Simulation summary

Crystal  Space group  Case  Method  Remark  Isotropic hyperfine coupling A_iso of the ⁷³Ge nucleus [MHz]  Anisotropic ⁷³Ge hyperfine coupling constant b (A∥ = a + 2b) [MHz]
α-quartz germanium dioxide  P3121, No. 152  hafnium–vacancy defect pair (Hf_Ge–V_O), charge +1, spin 1/2, about C1 symmetry, nucleus: Ge with 4 O at 1.73 to 1.75 Å, 3.19 Å from the atom with the most spin  HSE  this charge is never the stable one; the isotropic part lacks core polarization  -24.4  -1.14
germanium-I  -  substitutional cobalt dopant (Co_Ge), at the measured lattice, charge -1, spin 1, about C3v symmetry, nucleus: Ge with 4 Ge at 2.44 to 2.46 Å, 3.99 Å from the atom with the most spin, mean of 3 alike  HSE  sensitive to the k-mesh; the isotropic part lacks core polarization  -2.28  0.54